r2SCAN ΔSCF gives fluorine incorporated on the oxygen sublattice neighboring lanthanum incorporated on the aluminum sublattice in sapphire (alumina) (charge +1, atom: F with 3 Al at 1.92 to 2.17 Å and 1 La at 2.57 Å, part of the defect) (remark: such values missed their lab check, which had only other elements) a F 1s XPS chemical shift vs. F on the O site (q = +1) of -0.45 eV, a F 1s BE shift due to initial-state effects, relative to the F-on-O defect at q = +1 of -0.42 eV and a final-state contribution to the F 1s core-level shift relative to F on the O site in charge state +1 of -0.03 eV.

HSE06 ΔSCF on r2SCAN+rVV10 geometries predicts that an F atom (in F5Mo; bonded to Mo, and to Hf of the surface) of reacted MoF6 (split into F5Mo (on Hf and O) and F (on Hf)) on HfO2(001) (monoclinic, fluorinated, bridging F: 7.6 nm⁻²) (adsorbed at an areal density of 0.95/nm²) (remark: not checked against measurements; one of several forms of this termination; the surface is metastable, as it has a lower form; other products may be lower) has a ΔBE(F 1s) vs. F bonded to Mo in MoF6(g) of -1.45 eV.

RPBE ΔSCF on r2SCAN+rVV10 geometries gives an F atom (bonded to Sn, and to 2 Cu of the surface) of intact adsorbed SnF4 on adsorbate-free Cu(111) (adsorbed at an areal density of 1.14/nm²) (remark: not checked against measurements; partly dissociated, with a bond stretched by over 18%) a F 1s BE shift (after adding the work function of the surface without adsorbates, reference: F attached to Sn in SnF4 vapor) of -4.53 eV.

PBEsol ΔSCF on r2SCAN+rVV10 geometries predicts that an F atom (bonded to Al of the surface; accepting an H bond from N) of reacted WF6 (split into F5H2NW (with NH2 from the slab, on N) and F (on Al)) on AlN(10-10) with one NH2 on each surface Al atom and one H on each surface N atom (adsorbed at an areal density of 1.08/nm²) (remark: not checked against measurements; other products may be lower) has a ΔBE(F 1s) vs. F bonded to W in WF6(g) of -4.38 eV.

r2SCAN ΔSCF on r2SCAN+rVV10 geometries predicts that an F atom (in C2F2; bonded to C; F-C 1.35 Å) of reacted hexafluorobutadiene (split into C2F3 (on N and Si), C2F2 (on N and Si) and F (on Si)) on clean β-Si3N4(0001) slab (adsorbed at an areal density of 0.67/nm²) (remark: not checked against measurements; the surface is metastable, as it has a lower form; other products may be lower) has a core-level F 1s binding-energy shift relative to F bonded to C in gaseous C4F6, F-C 1.35 Å of -1.69 eV, an initial-state part of the F 1s shift (relative to F bonded to C in gaseous C4F6, F-C 1.35 Å) of -0.40 eV and a final-state (screening) part of the F 1s shift (relative to F bonded to C in gaseous C4F6, F-C 1.35 Å) of -1.29 eV.

HSE06 ΔSCF on r2SCAN+rVV10 geometries gives an F atom (bonded to Si; one of 2 alike) of intact adsorbed SiF2 on α-cristobalite SiO2(101) surface with 2.4 OSi(CH3)3 and 2.4 OH groups per nm² (adsorbed at an areal density of 0.61/nm²) (remark: not checked against measurements; one of several forms of this termination; at best metastable, as a reacted form is lower) a ΔBE(F 1s) vs. F bonded to Si in SiF2(g) of -2.54 eV.

r2SCAN ΔSCF predicts that F on N's site next to In on Ga's site in wurtzite GaN in P63mc (charge +2, atom: F with 3 Ga at 2.17 to 2.26 Å and 1 In at 2.27 Å, part of the defect) (remark: such values missed their lab check, which had only other elements) has a F 1s XPS chemical shift vs. F on the N site (q = +2) of 0.15 eV, a F 1s BE shift due to initial-state effects, relative to the F-on-N defect at q = +2 of 0.12 eV and a final-state contribution to the F 1s core-level shift relative to F on the N site in charge state +2 of 0.03 eV.